Simulation summary

amorphous InGaZnO4 of low density (4.75 g/cm³), O atom (bonded to 1 In, 1 Ga and 1 Zn; 2.72 Å from the defect) at an O vacancy (charge 0; the missing O was bonded to 2 In, 1 Ga and 1 Zn; nearest metals Zn at 1.8 Å, Ga at 1.9 Å, In at 2.6 Å, In at 2.6 Å and Ga at 3.3 Å) | LAK on r²SCAN geometries (remark: such values missed their lab check; a learned potential made the glass; the sign means little, as η is near 1) | C_Q(¹⁷O) -3.72 MHz